Formula	Space group	Case	Theory	Calculated minimum direct band gap [eV]	experiment
HfO2 (hafnium oxide)	C2/m	(001) surface, 8.1 Å thick film	HSE	5.972	bulk HfO2 (phase not stated): smallest direct gap = 5.9 eV